Y2Mn3Te3O18 (P321), neutral O vacancy, O-rich / r²SCAN+rVV10 / E<sub>f</sub> 2.46 eV
Mn<sub>3</sub>Li<sub>3</sub>O<sub>8</sub> (R-3m), neutral oxygen vacancy, O-rich / DFT (r2SCAN) / E<sub>f</sub> 0.33 eV
Cu<sub>3</sub>KS<sub>2</sub> (P-3m1), neutral copper vacancy, Cu-rich / DFT (r2SCAN) / E<sub>f</sub> 1.04 eV
OsLa<sub>2</sub>O<sub>5</sub> (I4/m), neutral oxygen vacancy, O-rich / DFT (PBEsol) / E<sub>f</sub> 3.94 eV
HfZn<sub>4</sub>Y<sub>2</sub>O<sub>4</sub>S<sub>5</sub> (P-4m2), neutral oxygen vacancy, O-rich / DFT (r2SCAN) / E<sub>f</sub> 6.27 eV
Pt<sub>3</sub>Ni<sub>5</sub>Fe<sub>4</sub> (Pmmm), neutral iron vacancy, Fe-rich / DFT (r2SCAN) / E<sub>f</sub> 1.48 eV
Ba<sub>6</sub>V<sub>12</sub>O<sub>37</sub> (P1), neutral vanadium vacancy, V-rich / DFT (r2SCAN) / E<sub>f</sub> 9.91 eV
NaMn<sub>5</sub>Al<sub>4</sub>Si<sub>5</sub>O<sub>24</sub>As (I-4c2), neutral oxygen vacancy, O-rich / r²SCAN+U / E<sub>f</sub> 2.89 eV
Al<sub>5</sub>Mg<sub>3</sub>BiLa<sub>12</sub>Se<sub>27</sub> (P3), neutral selenium vacancy, Se-rich / DFT (r2SCAN) / E<sub>f</sub> 3.44 eV
MnTi2N3 (P-3m1), neutral N vacancy, N-rich / DFT (r2SCAN) / E<sub>f</sub> 0.63 eV
SnSr<sub>2</sub>S<sub>3</sub> (P-3m1), neutral sulfur vacancy, S-rich / HSE06+D3 / E<sub>f</sub> 3.47 eV
TaCuTl<sub>2</sub>Te<sub>4</sub> (C2/c), neutral copper vacancy, Cu-rich / r²SCAN+rVV10 / E<sub>f</sub> 0.96 eV
Sr<sub>19</sub>SiO<sub>20</sub> (P2<sub>1</sub>), neutral strontium vacancy, Sr-rich / DFT (r2SCAN) / E<sub>f</sub> 0.17 eV
Sc2Zr3S9 (R-3m), neutral S vacancy, S-rich / r²SCAN+rVV10 / E<sub>f</sub> 3.74 eV
double perovskite NbLuBa<sub>2</sub>O<sub>6</sub>, neutral oxygen vacancy, O-rich / DFT (LDA) / E<sub>f</sub> 6.76 eV
SrY2Co2Si3O12 (I41/acd), neutral O vacancy, O-rich / r²SCAN+U / E<sub>f</sub> 6.25 eV
Nb<sub>3</sub>Zr<sub>13</sub>N<sub>16</sub> (P-6m2), neutral nitrogen vacancy, N-rich / DFT (r2SCAN) / E<sub>f</sub> 2.06 eV
ordered Ta<sub>0.5</sub>Nb<sub>0.5</sub>C (P6<sub>3</sub>/mmc), neutral carbon vacancy, C-rich / DFT (r2SCAN) / E<sub>f</sub> 0.37 eV
Ag<sub>5</sub>Tl<sub>2</sub>O<sub>6</sub> (P-31m), neutral oxygen vacancy, O-rich / DFT (r2SCAN) / E<sub>f</sub> 0.76 eV
Ni<sub>2</sub>K<sub>2</sub>Si<sub>2</sub>O<sub>7</sub> (P6<sub>3</sub>/mcm), neutral oxygen vacancy, O-rich / r²SCAN+U / E<sub>f</sub> 6.09 eV
CaFe<sub>4</sub>As<sub>2</sub>O<sub>24</sub>S<sub>4</sub> (Fddd), neutral oxygen vacancy, O-rich / r²SCAN+rVV10 / E<sub>f</sub> 2.04 eV
AlBiB<sub>2</sub>O<sub>6</sub> (C2/c), neutral oxygen vacancy, O-rich / DFT (r2SCAN) / E<sub>f</sub> 4.08 eV
In<sub>4</sub>CdAs<sub>4</sub>Se (R3m), neutral selenium vacancy, Se-rich / r²SCAN+rVV10 / E<sub>f</sub> 2.85 eV
NbTa<sub>2</sub>Ti<sub>13</sub>N<sub>16</sub> (P4/mmm), neutral nitrogen vacancy, N-rich / DFT (r2SCAN) / E<sub>f</sub> 0.37 eV